DFT results

hexagonal ScZn$_{2}$ (space group P-62m), neutral zinc vacancy (V$_{\mathrm{Zn}}$) (next to 6 Sc and 3 Zn), 27-atom host supercell, Sc-rich regime; r2SCAN; E$_{form}$ 0.9 eV
Cs2RbFeF6 (space group Fm-3m), neutral F vacancy, 30-atom cell, from the pure elements; r2SCAN+rVV10 (remark: doubtful: it includes the strain energy of another functional's geometry); E$_{form}$ 5.1 eV
tetragonal CaPt$_{3}$Si (space group I4mm), neutral oxygen in an interstitial position (O$_{\mathrm{i}}$), vs. pure elements, 25 atoms/cell; r2SCAN; E$_{form}$ -1.1 eV
rhombohedral AgNiTe$_{2}$ (space group R-3m), neutral oxygen in an interstitial position (O$_{\mathrm{i}}$), vs. pure elements, 28 atoms/cell; OFR2 (remark: doubtful: it includes the strain energy of another functional's geometry); E$_{form}$ -1.0 eV
orthorhombic Ta$_{5}$Cr (space group Cmmm), neutral chromium vacancy (V$_{\mathrm{Cr}}$), 24-atom host supercell, Ta-rich regime; PBEsol; E$_{form}$ 2.8 eV
K2CdN12 (space group C2/m), neutral K vacancy, 45-atom cell, from the pure elements; PBEsol; E$_{form}$ 4.1 eV
tetragonal WRu$_{5}$Si$_{4}$ (space group P4/mmm), neutral ruthenium on the tungsten site (Ru$_{\mathrm{W}}$), vs. pure elements, 40 atoms/cell; PBEsol; E$_{form}$ 0.1 eV
rhombohedral Ti$_{4}$Rh$_{3}$ (space group R-3), neutral titanium vacancy (V$_{\mathrm{Ti}}$) (next to 7 Rh and 1 Ti), 28-atom host supercell, Rh-rich regime; optB88-vdW (remark: doubtful: it includes the strain energy of another functional's geometry); E$_{form}$ 0.5 eV